First-principles data

| Formula | Symmetry | Case | Method | Remark | Result |
|---|---|---|---|---|---|
| gas-phase reaction Y(nPr)3 → YH(nPr)2 + propene | - | - | ωB97M(2)//PBE0-D3(BJ) | not checked against measurements; the saddle lies below the separated products | ΔH‡_298K for a single step 70.4 kJ mol⁻¹ |
| a regular Si-O bond near the interface of SiO2 on the polar faces of GaN | - | 1.3 Å into the amorphous SiO2 from interface 1, the Ga face, (0001), of GaN against SiO2, total charge 0, reaction: Si-O + H2O → Si-OH + H-O | RPBE + transition-state theory with a kT/h prefactor | one path at one site in one model; an end point may not be fully relaxed; more than one step, with one saddle converged; the products have a lower arrangement; not checked against measurements | zero-point-corrected log10 of the reverse reaction rate in s⁻¹ at 125 °C -12.4; zero-point-corrected log10 of the reverse reaction rate in s⁻¹ at 400 °C -1.8 |
| t-phase Hf0.5Zr0.5O2 (P42/nmc) with 6.25% Ni (cation-site basis) and 3.12% compensating O vacancies (O-site basis) | - | 0 GPa, Hf15Zr15Ni2O62 quasirandom supercell, single configuration | r²SCAN | the same calculation in r2SCAN+rVV10 missed its lab check; the tetragonal cell has distorted in this method | energy relative to the polar o-phase (Pca2_1) 6.0 meV per formula unit |
| substitutional N on the O site in amorphous In-Zn-O (In:Zn = 1:3) | - | site: O, original first shell: 3 Zn at 1.96/1.96/1.99 Å + 1 In at 2.18 Å | HISS | a learned potential made the glass; not checked against measurements, and a related check on crystals missed; a single hole may be bound too weakly; one site in one model; may include the glass's own relaxation | charge-state transition level (+/0) under the CBM 1.31 eV; charge-state transition level (0/-) under the CBM 0.81 eV; charge-state transition level (+/0) referenced to the VBM 1.50 eV; charge-state transition level (0/-) referenced to the VBM 2.00 eV |
| Si(SiH3)3-F + OH⁻ (Si-F cleavage in water, cluster model of halogen-etched Si) | - | 4 added explicit waters, c(etchant) = 1 mol/L, along the associative path | r²SCAN-D4/SMD//B3LYP-D4 | this method missed its lab check; the change with temperature is unreliable | base-10 logarithm of the per-bond Eyring rate in s⁻¹ at 80 °C and an etchant concentration of 1 mol L⁻¹ 9.1 |
| nickel monosilicide | Pnma | substrate-free layer, 0.84 nm thick, parallel to the (001) plane, slab of 12 atomic layers cleaved to leave Si 0.59 Å above the underlying Ni plane on each face, upper face carrying an ordered array of 5.9 O adatoms per nm² | r²SCAN | - | geometry-optimised interlayer separation (layers 1 and 2 from the top) 0.570 Å; geometry-optimised interlayer separation (layers 2 and 3 from the top) 0.602 Å; geometry-optimised interlayer separation (layers 3 and 4 from the top) 0.601 Å |
| gas-phase dissociative ionization e⁻ + SiCl2(OSiMe3) → SiCl2⁺ + OSiMe3 + 2 e⁻ | - | - | PBE0-D3(BJ)//ωB97X-D3(BJ) | not checked against measurements | thermodynamic threshold (T = 0 K) 13.36 eV |
| OH-terminated amorphous InGaZnO4 (6.9 OH nm⁻²) | - | C atom (bonded to 3 H and C; one of 2 alike) of intact adsorbed AlMe2(OiPr), adsorbate coverage of 0.86 per nm² | r²SCAN+rVV10 | one small patch, and a learned potential made the glass; the surface is metastable, as it has a lower form; a bond of the surface opens | C-H bond distance 1.09 Å; length of the C–C bond 1.51 Å; height relative to the topmost heavy atom of the surface before adsorption 1.6 Å |
| monoclinic gallium oxide | - | potassium-for-gallium substitution (K_Ga), Wyckoff letter i, multiplicity 4, bonded to 6 O, mean bond length 2.00 Å | DD-RSH-CAM | - | nearest-neighbor K-O distance (charge state 0) 2.28 Å; K dopant offset from the lattice site at q = 0 0.15 Å; nearest-neighbor K-O distance (charge state -1) 2.29 Å; K dopant offset from the lattice site at q = -1 0.28 Å; nearest-neighbor K-O distance (charge state -2) 2.29 Å; K dopant offset from the lattice site at q = -2 0.21 Å |
| 4H-silicon carbide | - | silicon-on-carbon antisite (Si_C), 4H polytype, charge +1, spin 1/2, on the quasi-cubic site of C, about C1 symmetry, nucleus: Si with 4 Si at 2.16 to 2.22 Å, part of the defect and with the most spin | HSE | the isotropic part lacks core polarization | ²⁹Si a_iso -1.83 MHz; anisotropic ²⁹Si hyperfine constant b (A∥ = a + 2b) -43.3 MHz |
| β-silicon nitride | - | phosphorus-for-silicon substitution (P_Si), charge state +1 | HSE | - | on-site spring constant k_min of phosphorus in the most compliant direction 43.3 eV/Å²; intermediate principal on-site spring constant k_mid of phosphorus 47.1 eV/Å²; on-site force constant of P along the stiffest direction 48.7 eV/Å² |
| In-Ga-Zn oxide (amorphous, 1:2:1 metal atomic ratio) | - | O atom (bonded to 2 In, 1 Ga and 1 Zn at 1.99 to 2.22 Å), no defects, quench #4 | HSE06 on r²SCAN geometries | such values missed their lab check; a learned potential made the glass | electric quadrupole coupling constant C_Q of the O-17 nucleus -2.14 MHz |